First-principles data

At the r2SCAN+rVV10 shifted to the HSE06 gap level, Sr2P2Se6 [R-3, no. 148] shows an absorption threshold for vertical transitions at α = 1 μm⁻¹ of 3.40 eV, a calculated blueshift of the absorption onset from the bandgap of 0.38 eV, an absorption threshold for vertical transitions at α = 10 μm⁻¹ of 3.58 eV, a 589 nm absorption coefficient due to k-conserving transitions of 0.00 per μm and a photovoltaic efficiency limit of a 0.5 μm film from direct optical transitions of 1.5 %.
According to r2SCAN shifted to the HSE06 gap + spin-orbit coupling, Na2PbP2O7 [P-1, no. 2] has an absorption threshold for vertical transitions at α = 1 μm⁻¹ of 5.31 eV, a calculated blueshift of the absorption onset from the bandgap of 0.02 eV, an absorption threshold for vertical transitions at α = 10 μm⁻¹ of 5.47 eV, a 589 nm absorption coefficient due to k-conserving transitions of 0.00 per μm and a photovoltaic efficiency limit of a 0.5 μm film from direct optical transitions of 0.0 %.
At the r2SCAN shifted to the HSE06 gap level, strontium gallium tantalate [I4/m, no. 87] shows an absorption threshold for vertical transitions at α = 1 μm⁻¹ of 5.89 eV, a calculated blueshift of the absorption onset from the bandgap of 0.19 eV, an absorption threshold for vertical transitions at α = 10 μm⁻¹ of 6.25 eV, a 589 nm absorption coefficient due to k-conserving transitions of 0.00 per μm and a photovoltaic efficiency limit of a 0.5 μm film from direct optical transitions of 0.0 %.
At the r2SCAN+rVV10 shifted to the HSE06 gap level, R-13B1 [P21/c, no. 14] shows an absorption threshold for vertical transitions at α = 1 μm⁻¹ of 6.57 eV, a calculated blueshift of the absorption onset from the bandgap of 0.10 eV, an absorption threshold for vertical transitions at α = 10 μm⁻¹ of 6.80 eV, a 589 nm absorption coefficient due to k-conserving transitions of 0.00 per μm and a photovoltaic efficiency limit of a 0.5 μm film from direct optical transitions of 0.0 %.
At the r2SCAN shifted to the HSE06 gap level, Li7(NH)3(NH2) [Pna21, no. 33] shows an absorption threshold for vertical transitions at α = 1 μm⁻¹ of 3.92 eV, a calculated blueshift of the absorption onset from the bandgap of 0.09 eV, an absorption threshold for vertical transitions at α = 10 μm⁻¹ of 4.94 eV, a 589 nm absorption coefficient due to k-conserving transitions of 0.00 per μm and a photovoltaic efficiency limit of a 0.5 μm film from direct optical transitions of 0.1 %.
At the r2SCAN+rVV10 shifted to the HSE06 gap level, MgGeBr4 [R-3m, no. 166] shows an absorption threshold for vertical transitions at α = 1 μm⁻¹ of 3.47 eV, a calculated blueshift of the absorption onset from the bandgap of 0.29 eV, an absorption threshold for vertical transitions at α = 10 μm⁻¹ of 3.82 eV, a 589 nm absorption coefficient due to k-conserving transitions of 0.00 per μm and a photovoltaic efficiency limit of a 0.5 μm film from direct optical transitions of 1.3 %.
At the r2SCAN+U shifted to the HSE06 gap level, CoSeO4·H2O [C2/c] shows an absorption threshold for vertical transitions at α = 1 μm⁻¹ of 4.93 eV, a calculated blueshift of the absorption onset from the bandgap of 0.48 eV, an absorption threshold for vertical transitions at α = 10 μm⁻¹ of 5.58 eV, a 589 nm absorption coefficient due to k-conserving transitions of 0.00 per μm and a photovoltaic efficiency limit of a 0.5 μm film from direct optical transitions of 0.0 %.
According to r2SCAN shifted to the HSE06 gap, GeO2 [C2221] has an absorption threshold for vertical transitions at α = 1 μm⁻¹ of 6.07 eV, a calculated blueshift of the absorption onset from the bandgap of 0.57 eV, an absorption threshold for vertical transitions at α = 10 μm⁻¹ of 6.41 eV, a 589 nm absorption coefficient due to k-conserving transitions of 0.00 per μm and a photovoltaic efficiency limit of a 0.5 μm film from direct optical transitions of 0.0 %.
According to r2SCAN+rVV10 shifted to the HSE06 gap, Ba2HCl3 [Ibam, no. 72] has an absorption threshold for vertical transitions at α = 1 μm⁻¹ of 5.46 eV, a calculated blueshift of the absorption onset from the bandgap of 0.23 eV, an absorption threshold for vertical transitions at α = 10 μm⁻¹ of 5.74 eV, a 589 nm absorption coefficient due to k-conserving transitions of 0.00 per μm and a photovoltaic efficiency limit of a 0.5 μm film from direct optical transitions of 0.0 %.
According to r2SCAN shifted to the HSE06 gap, CdSnGeO5 [C2/c, no. 15] has an absorption threshold for vertical transitions at α = 1 μm⁻¹ of 3.83 eV, a calculated blueshift of the absorption onset from the bandgap of 0.36 eV, an absorption threshold for vertical transitions at α = 10 μm⁻¹ of 4.93 eV, a 589 nm absorption coefficient due to k-conserving transitions of 0.00 per μm and a photovoltaic efficiency limit of a 0.5 μm film from direct optical transitions of 0.3 %.
According to r2SCAN shifted to the HSE06 gap, Ba2Ca(VO)2(PO4)4 [Pc] has an absorption threshold for vertical transitions at α = 1 μm⁻¹ of 3.33 eV, a calculated blueshift of the absorption onset from the bandgap of 0.05 eV, an absorption threshold for vertical transitions at α = 10 μm⁻¹ of 3.53 eV, a 589 nm absorption coefficient due to k-conserving transitions of 0.00 per μm and a photovoltaic efficiency limit of a 0.5 μm film from direct optical transitions of 1.8 %.
At the r2SCAN shifted to the HSE06 gap level, SrCaGe2O6 [C2/c] shows an absorption threshold for vertical transitions at α = 1 μm⁻¹ of 5.03 eV, a calculated blueshift of the absorption onset from the bandgap of 0.30 eV, an absorption threshold for vertical transitions at α = 10 μm⁻¹ of 6.10 eV, a 589 nm absorption coefficient due to k-conserving transitions of 0.00 per μm and a photovoltaic efficiency limit of a 0.5 μm film from direct optical transitions of 0.0 %.
According to r2SCAN shifted to the HSE06 gap, NaLiTiN2 [C2/m, no. 12] has an absorption threshold for vertical transitions at α = 1 μm⁻¹ of 3.32 eV, a calculated blueshift of the absorption onset from the bandgap of 0.30 eV, an absorption threshold for vertical transitions at α = 10 μm⁻¹ of 3.41 eV, a 589 nm absorption coefficient due to k-conserving transitions of 0.00 per μm and a photovoltaic efficiency limit of a 0.5 μm film from direct optical transitions of 2.0 %.
At the r2SCAN shifted to the HSE06 gap level, BaTiOF4 [Pbcm] shows an absorption threshold for vertical transitions at α = 1 μm⁻¹ of 5.19 eV, a calculated blueshift of the absorption onset from the bandgap of 0.00 eV, an absorption threshold for vertical transitions at α = 10 μm⁻¹ of 5.19 eV, a 589 nm absorption coefficient due to k-conserving transitions of 0.00 per μm and a photovoltaic efficiency limit of a 0.5 μm film from direct optical transitions of 0.0 %.
At the r2SCAN shifted to the HSE06 gap level, KBe2F5 [C2] shows an absorption threshold for vertical transitions at α = 1 μm⁻¹ of 9.87 eV, a calculated blueshift of the absorption onset from the bandgap of 0.13 eV, an absorption threshold for vertical transitions at α = 10 μm⁻¹ of 10.96 eV, a 589 nm absorption coefficient due to k-conserving transitions of 0.00 per μm and a photovoltaic efficiency limit of a 0.5 μm film from direct optical transitions of 0.0 %.
At the r2SCAN+U shifted to the HSE06 gap level, V(PO4)(OH) [P-1, no. 2] shows an absorption threshold for vertical transitions at α = 1 μm⁻¹ of 2.81 eV, a calculated blueshift of the absorption onset from the bandgap of 0.18 eV, an absorption threshold for vertical transitions at α = 10 μm⁻¹ of 3.95 eV, a 589 nm absorption coefficient due to k-conserving transitions of 0.00 per μm and a photovoltaic efficiency limit of a 0.5 μm film from direct optical transitions of 6.1 %.
According to r2SCAN+U shifted to the HSE06 gap, CrPaTiO6 [P-31c, no. 163] has an absorption threshold for vertical transitions at α = 1 μm⁻¹ of 3.51 eV, a calculated blueshift of the absorption onset from the bandgap of 0.36 eV, an absorption threshold for vertical transitions at α = 10 μm⁻¹ of 4.25 eV, a 589 nm absorption coefficient due to k-conserving transitions of 0.00 per μm and a photovoltaic efficiency limit of a 0.5 μm film from direct optical transitions of 1.2 %.
According to r2SCAN shifted to the HSE06 gap + spin-orbit coupling, Cs2UF8 [Imm2] has an absorption threshold for vertical transitions at α = 1 μm⁻¹ of 4.11 eV, a calculated blueshift of the absorption onset from the bandgap of 0.01 eV, an absorption threshold for vertical transitions at α = 10 μm⁻¹ of 4.50 eV, a 589 nm absorption coefficient due to k-conserving transitions of 0.00 per μm and a photovoltaic efficiency limit of a 0.5 μm film from direct optical transitions of 0.0 %.
According to r2SCAN+rVV10 shifted to the HSE06 gap, C20H22CuN4O8 [P-1, no. 2] has an absorption threshold for vertical transitions at α = 1 μm⁻¹ of 4.45 eV, a calculated blueshift of the absorption onset from the bandgap of 1.14 eV, an absorption threshold for vertical transitions at α = 10 μm⁻¹ of 4.74 eV, a 589 nm absorption coefficient due to k-conserving transitions of 0.00 per μm and a photovoltaic efficiency limit of a 0.5 μm film from direct optical transitions of 0.1 %.
According to r2SCAN shifted to the HSE06 gap, Er2B2O5Cl2 [Pbam, no. 55] (remark: 4f levels left out) has an absorption threshold for vertical transitions at α = 1 μm⁻¹ of 7.01 eV, a calculated blueshift of the absorption onset from the bandgap of 0.39 eV, an absorption threshold for vertical transitions at α = 10 μm⁻¹ of 7.38 eV, a 589 nm absorption coefficient due to k-conserving transitions of 0.00 per μm and a photovoltaic efficiency limit of a 0.5 μm film from direct optical transitions of 0.0 %.
According to r2SCAN shifted to the HSE06 gap, RbPbIF2 [Cmcm, no. 63] has an absorption threshold for vertical transitions at α = 1 μm⁻¹ of 4.43 eV, a calculated blueshift of the absorption onset from the bandgap of 0.20 eV, an absorption threshold for vertical transitions at α = 10 μm⁻¹ of 4.63 eV, a 589 nm absorption coefficient due to k-conserving transitions of 0.00 per μm and a photovoltaic efficiency limit of a 0.5 μm film from direct optical transitions of 0.0 %.
At the r2SCAN shifted to the HSE06 gap level, rhodium orthophosphate [Imma, no. 74] shows an absorption threshold for vertical transitions at α = 1 μm⁻¹ of 3.25 eV, a calculated blueshift of the absorption onset from the bandgap of 0.11 eV, an absorption threshold for vertical transitions at α = 10 μm⁻¹ of 3.80 eV, a 589 nm absorption coefficient due to k-conserving transitions of 0.00 per μm and a photovoltaic efficiency limit of a 0.5 μm film from direct optical transitions of 2.5 %.
At the r2SCAN shifted to the HSE06 gap level, NaAlSi3O8 [P-1] shows an absorption threshold for vertical transitions at α = 1 μm⁻¹ of 7.90 eV, a calculated blueshift of the absorption onset from the bandgap of 1.03 eV, an absorption threshold for vertical transitions at α = 10 μm⁻¹ of 8.76 eV, a 589 nm absorption coefficient due to k-conserving transitions of 0.00 per μm and a photovoltaic efficiency limit of a 0.5 μm film from direct optical transitions of 0.0 %.
According to r2SCAN+rVV10 shifted to the HSE06 gap, C15H9I2N [P-1, no. 2] has an absorption threshold for vertical transitions at α = 1 μm⁻¹ of 3.65 eV, a calculated blueshift of the absorption onset from the bandgap of 0.12 eV, an absorption threshold for vertical transitions at α = 10 μm⁻¹ of 3.88 eV, a 589 nm absorption coefficient due to k-conserving transitions of 0.00 per μm and a photovoltaic efficiency limit of a 0.5 μm film from direct optical transitions of 0.7 %.
According to r2SCAN+rVV10 shifted to the HSE06 gap, KTl2TbBr6 [R3, no. 146] (remark: 4f levels left out) has an absorption threshold for vertical transitions at α = 1 μm⁻¹ of 4.94 eV, a calculated blueshift of the absorption onset from the bandgap of 0.05 eV, an absorption threshold for vertical transitions at α = 10 μm⁻¹ of 5.03 eV, a 589 nm absorption coefficient due to k-conserving transitions of 0.00 per μm and a photovoltaic efficiency limit of a 0.5 μm film from direct optical transitions of 0.0 %.
According to r2SCAN+rVV10 shifted to the HSE06 gap, BaCaPb2Cl8 [Pmmm, no. 47] has an absorption threshold for vertical transitions at α = 1 μm⁻¹ of 4.88 eV, a calculated blueshift of the absorption onset from the bandgap of 0.61 eV, an absorption threshold for vertical transitions at α = 10 μm⁻¹ of 5.34 eV, a 589 nm absorption coefficient due to k-conserving transitions of 0.00 per μm and a photovoltaic efficiency limit of a 0.5 μm film from direct optical transitions of 0.0 %.
At the r2SCAN+rVV10 shifted to the HSE06 gap level, C2H10N2Nd2O16S4 [P-1, no. 2] (remark: 4f levels left out) shows an absorption threshold for vertical transitions at α = 1 μm⁻¹ of 7.81 eV, a calculated blueshift of the absorption onset from the bandgap of 0.15 eV, an absorption threshold for vertical transitions at α = 10 μm⁻¹ of 7.94 eV, a 589 nm absorption coefficient due to k-conserving transitions of 0.00 per μm and a photovoltaic efficiency limit of a 0.5 μm film from direct optical transitions of 0.0 %.
According to r2SCAN+U shifted to the HSE06 gap, Li2CoSi2O6 [Fdd2, no. 43] has an absorption threshold for vertical transitions at α = 1 μm⁻¹ of 5.14 eV, a calculated blueshift of the absorption onset from the bandgap of 0.02 eV, an absorption threshold for vertical transitions at α = 10 μm⁻¹ of 7.03 eV, a 589 nm absorption coefficient due to k-conserving transitions of 0.00 per μm and a photovoltaic efficiency limit of a 0.5 μm film from direct optical transitions of 0.0 %.
According to r2SCAN shifted to the HSE06 gap, Na2CuSi4O10 [P-1, no. 2] has an absorption threshold for vertical transitions at α = 1 μm⁻¹ of 4.68 eV, a calculated blueshift of the absorption onset from the bandgap of 0.06 eV, an absorption threshold for vertical transitions at α = 10 μm⁻¹ of 5.95 eV, a 589 nm absorption coefficient due to k-conserving transitions of 0.00 per μm and a photovoltaic efficiency limit of a 0.5 μm film from direct optical transitions of 0.0 %.
According to r2SCAN shifted to the HSE06 gap, Ca2HfTiO6 [P21/c, no. 14] has an absorption threshold for vertical transitions at α = 1 μm⁻¹ of 4.71 eV, a calculated blueshift of the absorption onset from the bandgap of 0.08 eV, an absorption threshold for vertical transitions at α = 10 μm⁻¹ of 4.90 eV, a 589 nm absorption coefficient due to k-conserving transitions of 0.00 per μm and a photovoltaic efficiency limit of a 0.5 μm film from direct optical transitions of 0.0 %.
At the r2SCAN+rVV10 shifted to the HSE06 gap level, C9H10Br2N2O3 [P-1, no. 2] shows an absorption threshold for vertical transitions at α = 1 μm⁻¹ of 4.22 eV, a calculated blueshift of the absorption onset from the bandgap of 0.01 eV, an absorption threshold for vertical transitions at α = 10 μm⁻¹ of 4.26 eV, a 589 nm absorption coefficient due to k-conserving transitions of 0.00 per μm and a photovoltaic efficiency limit of a 0.5 μm film from direct optical transitions of 0.0 %.
At the r2SCAN shifted to the HSE06 gap level, Er2Zn(SO4)2(TeO3)2 [P-1, no. 2] (remark: 4f levels left out) shows an absorption threshold for vertical transitions at α = 1 μm⁻¹ of 5.96 eV, a calculated blueshift of the absorption onset from the bandgap of 0.13 eV, an absorption threshold for vertical transitions at α = 10 μm⁻¹ of 5.98 eV, a 589 nm absorption coefficient due to k-conserving transitions of 0.00 per μm and a photovoltaic efficiency limit of a 0.5 μm film from direct optical transitions of 0.0 %.